4H-silicon carbide, complex of a substitutional F impurity at the C site and a missing Si atom, 4H polytype, charge +1, spin 1, on the hexagonal site of Si and the quasi-cubic site of C, about Cs symmetry, nucleus: Si with 4 C at 1.83 to 1.91 Å, 1.83 Å from the atom with the most spin, mean of 2 alike, the higher in isotropic coupling's size of 2 such by r2SCAN on HSE06 geometries (remark: the isotropic part lacks core polarization) → isotropic HFCC of ²⁹Si 12.6 MHz, anisotropic ²⁹Si hyperfine constant b (A∥ = a + 2b) 0.10 MHz
diamond cubic silicon [Fd-3m], complex of Au on a lattice site and C at an interstitial site, charge 0, spin 3/2, about Cs symmetry, nucleus: Si with 3 Si at 2.38 to 2.39 Å and 1 Au at 2.53 Å, 5.66 Å from the atom with the most spin by r2SCAN on HSE06 geometries (remark: a state with opposed spins is lower; the ground state is unsure; rough, as it's sensitive to the k-mesh; the isotropic part lacks core polarization) → isotropic HFCC of ²⁹Si -12.0 MHz, anisotropic ²⁹Si hyperfine constant b (A∥ = a + 2b) -2.14 MHz
zinc-blende SiGe [F-43m], Fe at an interstitial site, an ordered alloy, charge +1, spin 3/2, about C3v symmetry, nucleus: Si with 4 Ge at 2.38 to 2.44 Å and 1 Fe at 2.50 Å, 2.5 Å from the atom with the most spin by hybrid DFT (HSE06) (remark: the isotropic part lacks core polarization) → isotropic HFCC of ²⁹Si 5.26 MHz, anisotropic ²⁹Si hyperfine constant b (A∥ = a + 2b) 0.89 MHz
α-quartz silica [P3221], complex of a substitutional P impurity at the Si site and a native O interstitial, charge 0, spin 1/2, about C2 symmetry, nucleus: Si with 4 O at 1.61 Å, 3.39 Å from the atom with the most spin by r2SCAN on HSE06 geometries (remark: the isotropic part lacks core polarization) → isotropic HFCC of ²⁹Si 0.03 MHz, anisotropic ²⁹Si hyperfine constant b (A∥ = a + 2b) -0.32 MHz
beta-silicon nitride [P63/m], Si antisite on the N site, charge +2, spin 1/2, on the N site with 3 Si at a mean 1.73 Å, about C1 symmetry, nucleus: Si with 3 N at 1.70 to 1.72 Å and 1 Si at 2.22 Å, 2.22 Å from the atom with the most spin by PBEsol on HSE06 geometries (remark: the isotropic part lacks core polarization) → isotropic HFCC of ²⁹Si -16.1 MHz, anisotropic ²⁹Si hyperfine constant b (A∥ = a + 2b) -4.23 MHz
Si2N2O [Cmc21], vacancy of Si, charge +1, spin 1/2, about C1 symmetry, nucleus: Si with 1 O at 1.62 Å and 3 N at 1.72 to 1.73 Å, 4.3 Å from the atom with the most spin by hybrid DFT (HSE06) (remark: the state is in doubt; the isotropic part lacks core polarization) → isotropic HFCC of ²⁹Si 1.23 MHz, anisotropic ²⁹Si hyperfine constant b (A∥ = a + 2b) -0.14 MHz